Relaxed structures from a DFT study of these cases:
- a Si dangling bond (backed by three N) with Sb in place of the Si near the interface of Si3N4 on the polar faces of GaN
- a Si dangling bond (backed by three N) near the interface of Si3N4 on the polar faces of GaN

They can include metastable forms and reference structures, such as a clean host or a free molecule. Learned potentials proposed many of the starting structures, and made any amorphous part.

A periodic cell (Ga75H20N146SbSi49, charge -2), relaxed in r2SCAN:
291
Lattice="11.4786 0 0 -0.4415 11.4701 0 -0.2932 -0.2245 23.9293" pbc="T T T"
H 7.307 10.243 0.018
N 10.159 1.212 0.429
N 0.068 6.615 0.587
N 9.199 4.396 0.727
N 3.853 2.699 0.814
N 0.775 3.554 0.831
N 6.127 4.971 0.847
N 2.184 8.84 0.834
N 10.552 9.614 0.802
N 4.316 11.069 0.76
N 1.693 0.414 0.854
N 6.998 1.967 0.862
N 3.074 5.762 0.89
N 5.275 8.066 0.911
N 8.307 7.33 0.962
N 7.426 10.388 1.012
Ga 8.753 2.478 1.232
Ga 0.405 1.664 1.328
Ga 10.151 7.818 1.349
Ga 9.24 10.954 1.301
Ga 6.534 0.253 1.406
Ga 3.393 0.887 1.412
Ga 5.683 3.155 1.421
Ga 2.597 4.056 1.442
Ga 10.974 4.862 1.426
Ga 4.763 6.256 1.439
Ga 1.804 7.017 1.379
Ga 0.849 10.161 1.369
Ga 7.851 5.531 1.495
Ga 3.93 9.335 1.484
Ga 7.007 8.607 1.562
N 0.362 1.729 3.325
N 8.81 2.493 3.277
N 10.111 7.831 3.321
N 9.227 10.926 3.298
N 6.539 0.178 3.388
N 3.483 0.936 3.386
N 5.652 3.248 3.391
N 2.579 3.986 3.401
N 10.98 4.819 3.352
N 7.883 5.535 3.415
N 4.82 6.31 3.411
N 1.704 7.079 3.368
N 3.917 9.354 3.412
N 0.822 10.106 3.358
N 7.009 8.6 3.471
Ga 7.021 1.979 3.934
Ga 1.691 0.439 3.959
Ga 10.1 1.224 3.982
Ga 3.903 2.716 4.023
Ga 0.813 3.492 3.987
Ga 9.223 4.249 3.985
Ga 6.104 5.014 4.028
Ga 3.03 5.788 3.98
Ga -0.043 6.59 4.016
Ga 8.358 7.324 4.022
Ga 2.131 8.853 4.017
Ga 10.536 9.636 3.964
Ga 7.462 10.42 3.995
Ga 4.352 11.15 4.04
Ga 5.234 8.078 4.06
N 1.693 0.447 5.946
N 7.012 1.976 5.923
N 0.816 3.498 5.949
N 9.222 4.263 5.94
N 10.532 9.638 5.93
N 10.099 1.212 5.953
N 3.903 2.73 5.978
N 6.117 5.022 5.971
N 3.025 5.791 5.95
N -0.061 6.573 5.965
N 8.347 7.336 5.965
N 5.229 8.088 5.996
N 2.135 8.866 5.968
N 7.457 10.406 5.954
N 4.346 11.152 5.992
Ga 6.563 0.201 6.589
Ga 3.447 0.954 6.614
Ga 0.385 1.719 6.613
Ga 8.766 2.479 6.578
Ga 5.676 3.229 6.584
Ga 2.581 4.01 6.597
Ga 10.987 4.776 6.584
Ga 7.888 5.542 6.56
Ga 4.786 6.29 6.597
Ga 1.719 7.076 6.588
Ga 10.109 7.87 6.595
Ga 7.007 8.619 6.573
Ga 3.897 9.366 6.607
Ga 0.812 10.143 6.609
Ga 9.219 10.901 6.601
N 8.76 2.487 8.532
N 5.666 3.229 8.538
N 10.998 4.78 8.535
N 7.881 5.557 8.496
N 4.789 6.28 8.544
N 1.724 7.083 8.53
N 10.113 7.899 8.543
N 6.996 8.623 8.516
N 3.892 9.352 8.545
N 6.547 0.188 8.553
N 3.445 0.959 8.571
N 0.39 1.718 8.586
N 2.58 4.009 8.555
N 0.817 10.14 8.58
N 9.214 10.9 8.563
Ga 9.209 4.293 9.118
Ga -0.049 6.593 9.126
Ga 8.336 7.348 9.109
Ga 5.231 8.076 9.134
Ga 10.088 1.217 9.189
Ga 6.992 1.973 9.183
Ga 3.898 2.742 9.22
Ga 0.837 3.502 9.237
Ga 6.129 5.008 9.155
Ga 3.015 5.79 9.199
Ga 2.135 8.856 9.22
Ga 7.442 10.394 9.186
Ga 4.318 11.136 9.175
Ga 1.706 0.432 9.278
Ga 10.547 9.675 9.281
N 9.204 4.337 11.037
N -0.052 6.629 11.038
N 8.345 7.374 11.017
N 10.062 1.232 11.125
N 6.989 1.962 11.145
N 6.141 4.979 11.104
N 3.005 5.792 11.14
N 5.238 8.041 11.065
N 4.274 11.091 11.106
N 1.708 0.417 11.247
N 3.894 2.751 11.172
N 0.83 3.514 11.228
N 2.145 8.833 11.174
N 7.422 10.394 11.152
N 10.552 9.739 11.306
Ga 10.971 4.862 11.642
Ga 6.468 0.16 11.717
Ga 8.773 2.559 11.681
Ga 7.874 5.62 11.704
Ga 4.797 6.247 11.706
Ga 10.096 7.889 11.713
Ga 6.993 8.58 11.688
Ga 0.349 1.7 11.848
Ga 5.664 3.213 11.787
Ga 1.679 7.048 11.809
Ga 3.932 9.281 11.756
Ga 3.475 0.955 11.869
Ga 2.598 4.044 11.937
Ga 9.122 10.993 11.876
Ga 0.926 10.099 12.023
H 3.659 1.089 13.436
H 0.219 1.501 13.383
N 6.091 0.028 13.544
N 8.953 2.943 13.52
N 10.822 5.192 13.561
N 8.101 5.771 13.607
N 5.003 6.098 13.597
N 10.008 7.81 13.597
N 6.978 8.26 13.562
N 1.409 7.132 13.716
N 4.061 8.686 13.735
N 2.921 4.276 13.809
N 9.027 -0.018 13.917
N 5.564 3.138 13.871
H -0.002 4.524 14.006
Si 9.178 4.566 14.044
N 1.553 9.82 13.963
H 6.531 3.402 14.096
Si 8.41 7.423 14.126
H 4.267 9.617 14.131
Si 5.498 7.604 14.196
Si -0.206 6.835 14.257
Si 4.525 4.652 14.363
H 0.445 2.638 14.482
Si 2.378 8.339 14.479
H 9.321 10.963 14.484
Si 5.614 1.341 14.618
Si 6.954 11.181 14.607
Si 8.845 1.716 14.697
N 0.543 3.386 15.168
N 7.273 1.379 15.268
Si 2.159 3.898 15.3
Si 0.899 10.608 15.274
N 1.533 0.814 15.527
N 9.245 4.329 15.694
N 10.675 10.661 15.691
N 8.482 7.904 15.801
N 4.656 0.456 15.905
N 10.094 1.829 15.883
N 3.369 2.743 15.863
N 5.705 7.644 15.904
N 6.559 10.163 15.88
N -0.382 6.805 15.988
N 4.657 4.845 16.079
N 2.789 8.033 16.147
Si 10.601 3.445 16.196
Si -0.1 0.822 16.288
Si 3.029 1.186 16.318
H 9.118 5.137 16.29
N 1.887 5.226 16.442
Si 7.057 8.611 16.432
Si 9.809 7.616 16.879
Si 4.365 7.908 16.892
N 1.292 10.043 16.911
Si 5.269 10.841 16.925
Si 4.554 3.345 17.001
H 6.493 2.125 17.131
Si 3.393 5.382 17.214
Si 0.412 5.738 17.194
Si -0.364 10.236 17.331
N 4.237 9.553 17.499
Si 2.502 9.152 17.61
N 5.699 2.349 17.732
N 10.987 4.184 17.654
Sb 7.345 5.665 17.935
N 10.302 8.943 17.939
N -0.16 0.381 18.008
N 2.632 1.379 17.967
N 9.309 6.448 17.974
N 4.001 6.694 18.078
N 7.17 8.764 18.127
N 6.844 0.044 18.151
N 3.533 4.017 18.221
H 2.112 0.633 18.405
N 0.452 6.739 18.617
Si 7.373 10.304 18.9
Si 2.755 2.75 19.011
Si 9.893 3.922 19.113
Si 5.962 1.178 19.172
N 9.502 2.238 19.181
N 2.074 8.825 19.32
Si 10.309 0.734 19.418
Si 10.334 6.472 19.352
N 8.287 4.601 19.501
N 8.98 10.695 19.493
H 8.539 2.234 19.566
Si 6.599 7.851 19.647
Si 10.086 9.307 19.649
Si 4.226 6.284 19.816
N 4.944 -0.186 19.912
Si 1.501 7.262 19.918
N 1.335 3.034 19.973
N 10.853 4.977 20.104
N 3.912 2.337 20.177
N 5.449 4.961 20.241
N 2.49 5.869 20.224
N 4.899 7.884 20.205
N 9.756 7.785 20.299
N 6.692 9.63 20.325
N 6.535 2.173 20.408
N 2.178 0.316 20.509
Si 1.078 4.659 20.579
N -0.023 9.883 20.587
Si 1.741 10.049 20.589
Si 5.256 3.234 20.748
Si 7.18 5.217 20.661
Si 3.833 0.738 20.763
Si 4.843 9.633 20.766
N 7.341 6.904 20.932
Si 1.153 1.594 21.047
N 11.001 0.958 21.136
H -0.389 10.689 21.11
H 0.125 8.255 21.547
N 0.661 7.387 21.574
H 7.587 1.032 21.709
Si 8.739 7.524 21.667
N 3.139 9.788 21.691
Si 7.302 10.159 21.894
N 8.335 0.388 22.05
N 7.351 4.499 22.283
N 0.783 4.832 22.315
N 4.693 3.516 22.426
N 8.437 9.009 22.438
N 5.558 10.102 22.389
N 4.081 0.876 22.462
Si 9.78 1.288 22.463
N 1.7 2.296 22.539
N 10.113 3.061 22.545
N 9.593 6.092 22.47
H 5.304 6.083 22.692
Si -0.134 6.243 22.665
Si 8.978 4.449 22.881
Si 4.062 10.764 22.911
Si 3.495 2.379 22.995
Si 0.398 3.35 23.027
Si 5.759 4.717 23.025
H 1.954 8.613 23.74
H 10.106 9.378 23.71
H 5.02 7.887 23.819
H 7.939 7.186 23.879

A periodic cell (Ga75H20N146SbSi49), relaxed in r2SCAN:
291
Lattice="11.4786 0 0 -0.4415 11.4701 0 -0.2932 -0.2245 23.9293" pbc="T T T"
H 7.316 10.262 0.027
N 10.181 1.229 0.471
N 0.047 6.633 0.563
N 9.231 4.401 0.734
N 1.702 0.44 0.838
N 7.024 1.958 0.801
N 3.879 2.728 0.823
N 6.175 4.963 0.755
N 2.184 8.859 0.826
N 10.555 9.636 0.79
N 4.309 11.1 0.779
N 0.797 3.571 0.853
N 3.083 5.778 0.859
N 8.325 7.354 0.94
N 5.286 8.078 0.884
N 7.439 10.398 1.018
Ga 8.762 2.494 1.28
Ga 9.252 10.968 1.338
Ga 6.544 0.264 1.438
Ga 3.39 0.915 1.445
Ga 0.426 1.685 1.372
Ga 5.723 3.164 1.417
Ga 4.783 6.256 1.396
Ga 1.808 7.032 1.362
Ga 10.154 7.842 1.363
Ga 0.861 10.187 1.383
Ga 2.62 4.087 1.467
Ga 10.995 4.882 1.451
Ga 7.875 5.56 1.476
Ga 3.934 9.34 1.484
Ga 7.015 8.61 1.566
N 0.371 1.742 3.345
N 8.812 2.502 3.286
N 1.709 7.088 3.349
N 10.121 7.846 3.322
N 9.235 10.937 3.31
N 6.547 0.193 3.395
N 3.488 0.952 3.398
N 5.673 3.257 3.372
N 2.591 4.001 3.408
N 10.989 4.832 3.363
N 7.892 5.548 3.391
N 4.835 6.313 3.372
N 3.924 9.362 3.404
N 0.829 10.124 3.358
N 7.016 8.61 3.468
Ga 1.698 0.45 3.988
Ga 10.108 1.235 4.003
Ga 7.026 1.989 3.966
Ga 3.918 2.733 4.031
Ga 0.825 3.508 4.008
Ga 9.228 4.266 3.994
Ga 6.117 5.028 4.023
Ga 3.043 5.807 3.98
Ga -0.034 6.605 4.026
Ga 8.365 7.335 4.025
Ga 2.136 8.862 4.017
Ga 10.547 9.646 3.983
Ga 7.467 10.426 4.011
Ga 4.356 11.157 4.049
Ga 5.241 8.08 4.054
N 7.014 1.983 5.934
N 9.222 4.272 5.942
N 3.03 5.804 5.944
N 10.535 9.646 5.94
N 1.695 0.455 5.96
N 10.101 1.221 5.963
N 3.91 2.741 5.979
N 0.818 3.508 5.96
N 6.121 5.03 5.963
N -0.059 6.582 5.969
N 8.35 7.342 5.963
N 5.232 8.093 5.988
N 2.136 8.874 5.965
N 7.46 10.412 5.961
N 4.349 11.158 5.993
Ga 6.564 0.205 6.601
Ga 3.453 0.963 6.62
Ga 0.387 1.729 6.628
Ga 8.769 2.489 6.592
Ga 5.68 3.241 6.595
Ga 2.585 4.022 6.602
Ga 10.987 4.786 6.596
Ga 7.89 5.551 6.568
Ga 4.79 6.297 6.6
Ga 1.72 7.084 6.594
Ga 10.109 7.877 6.606
Ga 7.008 8.623 6.578
Ga 3.9 9.37 6.608
Ga 0.815 10.149 6.621
Ga 9.221 10.908 6.614
N 8.757 2.493 8.542
N 5.667 3.234 8.544
N 10.99 4.787 8.546
N 7.878 5.562 8.503
N 4.787 6.285 8.545
N 1.715 7.086 8.534
N 6.994 8.624 8.52
N 3.89 9.355 8.546
N 6.546 0.192 8.561
N 3.445 0.965 8.573
N 0.387 1.725 8.598
N 2.576 4.016 8.559
N 10.106 7.902 8.553
N 0.814 10.146 8.59
N 9.212 10.906 8.573
Ga 9.202 4.297 9.132
Ga -0.058 6.598 9.139
Ga 8.331 7.351 9.123
Ga 5.231 8.08 9.138
Ga 10.084 1.224 9.199
Ga 6.991 1.975 9.192
Ga 3.896 2.747 9.216
Ga 0.831 3.511 9.243
Ga 6.126 5.014 9.159
Ga 3.01 5.798 9.197
Ga 2.131 8.857 9.22
Ga 7.441 10.394 9.19
Ga 4.316 11.138 9.175
Ga 1.706 0.44 9.281
Ga 10.543 9.677 9.286
N 8.332 7.371 11.037
N 10.054 1.237 11.139
N 9.187 4.333 11.055
N 6.131 4.981 11.108
N 2.993 5.8 11.14
N -0.074 6.631 11.056
N 5.234 8.044 11.071
N 4.268 11.091 11.109
N 6.985 1.957 11.16
N 3.888 2.753 11.169
N 0.817 3.522 11.239
N 2.134 8.829 11.173
N 7.419 10.389 11.158
N 1.71 0.425 11.258
N 10.543 9.738 11.316
Ga 6.466 0.151 11.716
Ga 8.765 2.558 11.704
Ga 10.949 4.863 11.653
Ga 7.86 5.617 11.719
Ga 4.785 6.249 11.7
Ga 10.077 7.894 11.735
Ga 6.985 8.581 11.703
Ga 3.92 9.279 11.744
Ga 5.658 3.214 11.776
Ga 1.66 7.047 11.811
Ga 3.48 0.96 11.861
Ga 0.344 1.704 11.85
Ga 2.593 4.049 11.917
Ga 9.116 10.994 11.87
Ga 0.917 10.102 12.004
H 3.742 1.115 13.441
H 0.202 1.493 13.386
N 6.085 -0.011 13.547
N 8.937 2.938 13.56
N 10.773 5.194 13.581
N 8.059 5.759 13.638
N 4.994 6.099 13.595
N 9.965 7.814 13.631
N 6.959 8.272 13.59
N 1.369 7.126 13.728
N 4.035 8.678 13.731
N 2.932 4.275 13.788
N 9.006 -0.019 13.935
N 5.562 3.13 13.866
N 1.538 9.816 13.941
H -0.034 4.53 13.999
H 6.532 3.382 14.09
Si 9.136 4.562 14.087
H 4.237 9.615 14.116
Si 8.37 7.406 14.153
Si 5.469 7.607 14.191
Si 4.534 4.648 14.349
Si -0.248 6.83 14.262
H 0.435 2.629 14.43
Si 2.352 8.336 14.462
H 9.305 10.95 14.486
Si 5.58 1.322 14.575
Si 6.939 11.159 14.619
Si 8.819 1.696 14.715
N 0.532 3.377 15.122
Si 0.855 10.576 15.243
N 7.238 1.36 15.282
Si 2.147 3.9 15.25
N 1.488 0.779 15.52
N 10.627 10.623 15.664
N 3.335 2.722 15.824
N 9.205 4.314 15.756
N 4.631 0.452 15.897
N 10.074 1.812 15.929
N 5.656 7.637 15.905
N 8.42 7.826 15.862
N 6.562 10.153 15.923
N -0.433 6.763 16.006
N 4.673 4.829 16.08
N 2.764 8.04 16.138
Si 10.613 3.432 16.158
Si -0.13 0.768 16.298
Si 2.991 1.165 16.276
H 9.105 5.113 16.372
N 1.913 5.258 16.369
Si 7.001 8.57 16.455
Si 9.742 7.514 16.915
Si 4.324 7.927 16.878
N 1.231 9.977 16.872
Si 5.236 10.843 16.902
Si 4.489 3.337 16.963
H 6.394 2.075 17.065
Si 0.466 5.749 17.147
Si 3.4 5.396 17.188
Si -0.418 10.137 17.277
N 4.199 9.573 17.508
N 11.095 4.154 17.606
Si 2.466 9.149 17.593
N 5.656 2.364 17.714
N 2.571 1.339 17.93
N 10.227 8.876 17.931
N -0.164 0.251 18.008
N 9.318 6.327 18.062
N 3.97 6.725 18.079
N 6.814 0.097 18.159
N 3.429 3.992 18.157
N 7.04 8.744 18.173
H 2.013 0.601 18.333
H 8.946 2.052 18.472
Sb 7.397 5.736 18.603
N 0.501 6.751 18.578
Si 2.668 2.722 18.941
Si 7.34 10.343 18.883
Si 5.834 1.227 19.111
Si 10.156 3.819 19.062
N 9.695 2.127 19.162
Si 10.446 6.448 19.346
N 2.047 8.855 19.328
N 8.449 4.225 19.443
Si 10.396 0.602 19.457
N 8.953 10.637 19.528
Si 10.069 9.249 19.639
Si 4.149 6.334 19.815
Si 6.454 8.134 19.783
N 4.922 -0.099 19.929
Si 1.481 7.294 19.932
N 1.315 3.03 19.994
N 3.89 2.32 20.073
N 5.234 5.034 20.085
N 10.936 4.952 20.083
N 4.808 7.98 20.249
N 2.452 5.902 20.252
N 9.838 7.726 20.304
N 6.612 9.775 20.331
N 6.387 2.374 20.356
N 7.38 6.868 20.386
N 2.14 0.338 20.516
Si 7.573 3.473 20.637
Si 1.128 4.677 20.621
N -0.058 9.88 20.579
Si 1.696 10.074 20.587
Si 4.949 3.494 20.663
Si 3.779 0.772 20.787
Si 4.732 9.735 20.805
Si 1.136 1.604 21.082
N 11.001 0.916 21.179
H -0.436 10.644 21.151
Si 8.644 7.363 21.481
N 0.646 7.401 21.588
H 0.093 8.256 21.563
N 3.1 9.876 21.697
Si 7.245 10.104 21.922
N 8.366 0.301 22.186
N 7.479 4.065 22.24
N 0.778 4.85 22.337
N 8.213 8.77 22.334
N 4.598 3.634 22.37
N 9.535 6.017 22.398
N 5.508 10.145 22.406
N 4.099 0.947 22.46
Si 9.833 1.238 22.543
N 1.721 2.323 22.546
N 10.175 3.021 22.549
H 5.782 6.061 22.511
H 7.6 0.799 22.661
Si -0.173 6.25 22.666
Si 9.055 4.381 22.905
Si 5.878 4.654 22.933
Si 3.487 2.426 23.026
Si 4.035 10.828 22.956
Si 0.433 3.366 23.062
H 1.946 8.634 23.732
H 10.171 9.393 23.699
H 5.039 7.923 23.794
H 7.977 7.279 23.859

A periodic cell (Ga75H20N146SbSi49, charge +1, net moment 1 μB), relaxed in r2SCAN:
291
Lattice="11.4786 0 0 -0.4415 11.4701 0 -0.2932 -0.2245 23.9293" pbc="T T T"
H 7.349 10.249 0.027
N 10.188 1.224 0.477
N 0.049 6.632 0.562
N 9.242 4.391 0.73
N 6.203 4.953 0.748
N 1.712 0.441 0.826
N 7.033 1.953 0.792
N 3.895 2.732 0.814
N 3.093 5.775 0.842
N 2.192 8.857 0.824
N 10.565 9.637 0.793
N 4.315 11.098 0.78
N 0.81 3.57 0.854
N 8.336 7.352 0.945
N 5.298 8.075 0.878
N 7.451 10.394 1.019
Ga 8.768 2.489 1.292
Ga 6.554 0.259 1.44
Ga 3.396 0.916 1.449
Ga 0.438 1.682 1.379
Ga 5.736 3.155 1.428
Ga 4.793 6.254 1.388
Ga 1.818 7.029 1.361
Ga 10.163 7.845 1.374
Ga 0.871 10.189 1.386
Ga 9.262 10.963 1.352
Ga 2.633 4.089 1.47
Ga 11.004 4.878 1.455
Ga 7.897 5.56 1.485
Ga 3.942 9.334 1.486
Ga 7.024 8.606 1.571
N 0.379 1.742 3.346
N 8.818 2.501 3.289
N 1.718 7.086 3.344
N 10.13 7.847 3.327
N 9.243 10.937 3.317
N 6.555 0.192 3.393
N 3.495 0.953 3.397
N 5.682 3.255 3.374
N 2.6 4.002 3.406
N 10.996 4.83 3.363
N 7.902 5.546 3.394
N 4.844 6.31 3.363
N 3.932 9.361 3.403
N 0.837 10.126 3.358
N 7.023 8.609 3.47
Ga 1.706 0.45 3.994
Ga 10.117 1.235 4.009
Ga 7.033 1.987 3.974
Ga 3.925 2.733 4.035
Ga 0.834 3.508 4.011
Ga 9.236 4.265 4
Ga 6.125 5.028 4.025
Ga 3.052 5.808 3.981
Ga -0.024 6.604 4.029
Ga 8.374 7.335 4.03
Ga 2.143 8.861 4.017
Ga 10.557 9.647 3.989
Ga 7.473 10.424 4.016
Ga 4.363 11.156 4.05
Ga 5.248 8.078 4.054
N 7.019 1.984 5.937
N 9.228 4.272 5.945
N 3.035 5.805 5.944
N 10.542 9.648 5.943
N 1.701 0.457 5.963
N 10.107 1.223 5.966
N 3.916 2.743 5.98
N 0.825 3.509 5.961
N 6.127 5.031 5.963
N -0.053 6.583 5.97
N 8.355 7.343 5.965
N 5.237 8.093 5.987
N 2.141 8.875 5.965
N 7.465 10.414 5.963
N 4.354 11.159 5.993
Ga 6.569 0.206 6.603
Ga 3.458 0.965 6.622
Ga 0.393 1.731 6.632
Ga 8.774 2.49 6.595
Ga 5.685 3.243 6.597
Ga 2.591 4.024 6.603
Ga 10.993 4.788 6.598
Ga 7.895 5.552 6.569
Ga 4.795 6.299 6.601
Ga 1.726 7.086 6.595
Ga 10.115 7.878 6.607
Ga 7.013 8.623 6.578
Ga 3.904 9.37 6.607
Ga 0.822 10.151 6.624
Ga 9.227 10.91 6.616
N 8.76 2.495 8.545
N 5.669 3.236 8.547
N 10.993 4.79 8.548
N 7.881 5.565 8.504
N 4.788 6.288 8.546
N 1.718 7.089 8.536
N 6.997 8.627 8.52
N 3.892 9.358 8.547
N 6.549 0.194 8.563
N 3.448 0.969 8.577
N 0.391 1.728 8.603
N 2.579 4.019 8.561
N 10.109 7.906 8.554
N 0.819 10.152 8.595
N 9.216 10.91 8.574
Ga 9.204 4.299 9.131
Ga -0.055 6.602 9.138
Ga 8.334 7.354 9.121
Ga 5.233 8.084 9.135
Ga 10.088 1.227 9.2
Ga 6.994 1.978 9.192
Ga 3.898 2.752 9.216
Ga 0.834 3.515 9.243
Ga 6.129 5.018 9.155
Ga 3.012 5.801 9.197
Ga 2.133 8.86 9.219
Ga 7.444 10.396 9.186
Ga 4.318 11.142 9.171
Ga 1.71 0.445 9.285
Ga 10.546 9.68 9.283
N 8.333 7.377 11.037
N 10.057 1.243 11.142
N 9.186 4.336 11.055
N 6.131 4.987 11.106
N 2.991 5.803 11.144
N -0.075 6.637 11.057
N 5.233 8.049 11.071
N 4.268 11.096 11.108
N 6.985 1.958 11.163
N 3.888 2.761 11.177
N 0.817 3.528 11.243
N 2.132 8.835 11.177
N 7.423 10.392 11.154
N 1.717 0.435 11.274
N 10.545 9.743 11.317
Ga 10.947 4.869 11.647
Ga 6.47 0.149 11.708
Ga 8.765 2.562 11.703
Ga 7.86 5.622 11.711
Ga 4.785 6.254 11.691
Ga 10.076 7.9 11.732
Ga 6.985 8.586 11.697
Ga 3.918 9.283 11.738
Ga 5.663 3.222 11.77
Ga 1.658 7.052 11.807
Ga 3.491 0.968 11.853
Ga 0.343 1.713 11.855
Ga 2.589 4.055 11.918
Ga 9.118 10.997 11.862
Ga 0.913 10.109 12.002
H 0.201 1.514 13.394
N 6.079 -0.037 13.537
H 3.827 1.147 13.454
N 8.927 2.943 13.562
N 10.764 5.199 13.578
N 8.05 5.766 13.632
N 4.982 6.102 13.591
N 9.96 7.82 13.633
N 6.951 8.278 13.588
N 1.366 7.128 13.73
N 4.023 8.683 13.731
N 2.927 4.261 13.805
N 8.998 -0.014 13.937
N 5.554 3.136 13.869
H -0.041 4.537 13.993
N 1.523 9.828 13.951
H 6.525 3.378 14.101
Si 9.126 4.569 14.079
Si 8.363 7.41 14.144
H 4.232 9.622 14.106
Si 5.459 7.612 14.179
Si 4.535 4.649 14.338
Si -0.254 6.833 14.256
H 0.421 2.654 14.424
Si 5.547 1.304 14.534
Si 2.339 8.348 14.455
H 9.297 10.958 14.485
Si 6.931 11.155 14.612
Si 8.797 1.697 14.709
N 0.521 3.388 15.133
N 7.211 1.356 15.267
Si 2.134 3.905 15.264
Si 0.843 10.593 15.252
N 1.478 0.799 15.53
N 10.616 10.644 15.678
N 9.192 4.332 15.752
N 4.611 0.458 15.891
N 10.048 1.824 15.936
N 3.314 2.753 15.89
N 5.64 7.639 15.898
N 8.413 7.828 15.858
N 6.55 10.151 15.92
N -0.432 6.761 16.007
N 4.688 4.839 16.079
N 2.741 8.052 16.138
Si 10.591 3.441 16.153
Si -0.148 0.791 16.302
Si 2.981 1.173 16.289
H 9.107 5.142 16.354
N 1.917 5.235 16.422
Si 6.989 8.566 16.446
Si 9.741 7.527 16.904
Si 4.308 7.956 16.857
N 1.217 10.007 16.891
Si 5.225 10.847 16.887
H 6.404 2.045 17.035
Si 4.536 3.345 16.955
Si 3.426 5.418 17.175
Si 0.452 5.752 17.159
Si -0.436 10.163 17.291
N 4.183 9.586 17.505
N 11.079 4.14 17.612
Si 2.447 9.161 17.594
N 5.679 2.35 17.695
N 2.562 1.36 17.942
N 10.215 8.888 17.931
N -0.197 0.284 18.023
N 9.307 6.336 18.05
N 6.815 0.082 18.15
N 3.958 6.753 18.062
N 3.521 4.024 18.212
N 7.025 8.724 18.17
H 1.998 0.63 18.354
H 8.921 2.042 18.508
Sb 7.413 5.727 18.563
N 0.467 6.761 18.581
Si 7.327 10.323 18.882
Si 2.68 2.727 18.96
Si 5.838 1.205 19.092
Si 10.143 3.823 19.06
N 9.612 2.122 19.261
Si 10.419 6.445 19.348
N 2.031 8.857 19.328
N 8.446 4.23 19.413
Si 10.376 0.591 19.491
N 8.934 10.627 19.543
Si 10.048 9.243 19.64
Si 4.06 6.397 19.785
Si 6.433 8.113 19.774
N 4.919 -0.107 19.917
Si 1.429 7.316 19.937
N 1.323 3.045 19.993
N 5.107 5.005 19.97
N 3.899 2.302 20.076
N 10.92 4.952 20.084
N 2.411 5.929 20.244
N 6.403 2.368 20.316
N 9.792 7.719 20.298
N 4.785 7.973 20.253
N 6.596 9.752 20.327
N 7.337 6.819 20.377
N 2.132 0.339 20.51
Si 7.712 3.328 20.612
Si 1.107 4.686 20.625
N -0.074 9.875 20.573
Si 1.681 10.076 20.586
Si 4.981 3.439 20.663
Si 3.776 0.748 20.789
Si 4.723 9.737 20.806
Si 1.136 1.607 21.085
N 11.004 0.909 21.19
H -0.453 10.625 21.162
Si 8.614 7.334 21.485
N 0.609 7.41 21.588
H 0.056 8.265 21.577
N 3.092 9.888 21.689
Si 7.23 10.088 21.922
N 8.368 0.288 22.193
N 7.527 3.978 22.2
N 0.771 4.857 22.335
N 8.176 8.739 22.33
N 4.649 3.617 22.353
H 5.861 5.97 22.434
N 9.521 6.004 22.395
N 5.498 10.141 22.4
N 4.105 0.943 22.454
N 1.74 2.335 22.536
N 10.198 3.008 22.548
Si 9.84 1.223 22.568
H 7.615 0.771 22.706
Si -0.187 6.252 22.678
Si 9.074 4.357 22.904
Si 5.948 4.588 22.945
Si 3.501 2.423 23.023
Si 4.034 10.827 22.964
Si 0.449 3.368 23.067
H 1.952 8.635 23.731
H 10.187 9.396 23.702
H 5.053 7.928 23.789
H 7.988 7.278 23.865
